First-principles data

LuScO2Br2 (P4mm) by TASK → m<sub>e</sub>* 2.30 mₑ
tetragonal Ba<sub>2</sub>GaTaO<sub>6</sub> (P4/mmm, No. 123) by PBE+rVV10L (remark: doubtful) → m<sub>e</sub>* 0.43 mₑ
orthorhombic Ge<sub>3</sub>Si<sub>3</sub>N<sub>8</sub> (Imm2, No. 44) by PBE → m<sub>e</sub>* 0.38 mₑ
defect chalcopyrite mercury gallium sulfide by AM05 → m<sub>e</sub>* 0.19 mₑ
cubic Sn<sub>3</sub>N<sub>4</sub> (tritin tetranitride) (I-43d, No. 220) by revPBE+D3(BJ) → m<sub>e</sub>* 0.17 mₑ
SnCSi2O8 (C2) by PBE → m<sub>e</sub>* 0.67 mₑ
rhombohedral Li<sub>2</sub>TaNbO<sub>6</sub> (R-3, No. 148), shear strain of +1.5% between the [11-20] and [1-100] directions by PBE (remark: doubtful) → m<sub>e</sub>* 0.63 mₑ
InGaAl₂N₄ (No. 6), +2.25% equibiaxial strain in (010), other strain components zero by PBEsol → m<sub>e</sub>* 0.17 mₑ
ZnSnO2 (I4mm) by LDA → m<sub>e</sub>* 0.24 mₑ
Cs3GaP2 (C2/c) by WC → m<sub>e</sub>* 0.33 mₑ
Janus SnSSe (P3m1), +0.5% biaxial strain in the (0001) plane by LDA → m<sub>e</sub>* 0.29 mₑ
SrC2N2S2 (C2/c) by r2SCAN (remark: doubtful) → m<sub>e</sub>* 1.63 mₑ
tetragonal AgAlTe<sub>2</sub> (silver aluminum ditelluride) (I-42d, No. 122), +1.6% equibiaxial strain in (001) by r2SCAN → m<sub>e</sub>* 0.13 mₑ
Sc4In3N7 (C2/m) by r2SCAN → m<sub>e</sub>* 0.85 mₑ
GaAlO3 (R3) by AM05 → m<sub>e</sub>* 0.31 mₑ
SnO2 (P3221) by PBEsol → m<sub>e</sub>* 0.31 mₑ [measured: SnO2 (rutile, P42/mnm): electron mass = 0.24 m_e]
orthorhombic W<sub>3</sub>MoS<sub>8</sub> (Imm2, No. 44), under uniaxial strain of -2% in the [100] direction by optB88-vdW (remark: doubtful) → m<sub>e</sub>* 0.61 mₑ
monoclinic ScAgBr<sub>4</sub> (P2/m, No. 10) by r2SCAN+rVV10 (remark: doubtful) → m<sub>e</sub>* 1.54 mₑ
trigonal SrSnMoO<sub>6</sub> (P312, No. 149) by PBEsol → m<sub>e</sub>* 0.69 mₑ
monoclinic Rb<sub>2</sub>PNO<sub>6</sub> (Pm, No. 6) by PBEsol → m<sub>e</sub>* 1.15 mₑ
monoclinic LaLuNb<sub>2</sub>O<sub>8</sub> (C2, No. 5) by PBEsol → m<sub>e</sub>* 1.41 mₑ
rhombohedral LaAgO<sub>2</sub> (R-3m, No. 166) by LDA → m<sub>e</sub>* 0.61 mₑ
tetragonal HfZrO<sub>4</sub> (hafnium zirconate) (P4/mmm, No. 123) by PBE (remark: doubtful) → m<sub>e</sub>* 0.87 mₑ
orthorhombic BaCaTi<sub>2</sub>O<sub>6</sub> (Imm2, No. 44), +1% equibiaxial strain in (001) by PBEsol → m<sub>e</sub>* 1.47 mₑ
In2Al3Sb5 (R3m) by r2SCAN+D3(BJ) (remark: doubtful) → m<sub>e</sub>* 0.09 mₑ
orthorhombic Pb<sub>2</sub>ZrTiO<sub>6</sub> (lead zirconate titanate 50/50) (Amm2, No. 38) by PBE (remark: doubtful: the result may have an error that comes from the set-up or the analysis) → m<sub>e</sub>* 0.52 mₑ
rhombohedral Hf<sub>2</sub>Zr<sub>3</sub>O<sub>10</sub> (R-3m, No. 166), at p = 6 GPa by PBEsol → m<sub>e</sub>* 0.82 mₑ
tetragonal Rb<sub>2</sub>HgF<sub>4</sub> (I4/mmm, No. 139), at p = 2 GPa by PBEsol → m<sub>e</sub>* 0.60 mₑ
α-tungstia (P4/ncc, No. 130), under uniaxial strain of +3% in the [110] direction by PBEsol (remark: doubtful) → m<sub>e</sub>* 0.24 mₑ [measured: unstrained WO3 (P21/c): electron mass = 0.9 m_e (298 K, approximate value)]
monoclinic OsSbS (P2<sub>1</sub>/c, No. 14), uniaxial [100] strain of +4.5%, laterally clamped by LDA → m<sub>e</sub>* 0.66 mₑ
trigonal GeC<sub>5</sub> (P3m1, No. 156) by LDA → m<sub>e</sub>* 0.47 mₑ
orthorhombic Mo<sub>2</sub>STe<sub>3</sub> (Imm2, No. 44) by optB88-vdW → m<sub>e</sub>* 0.67 mₑ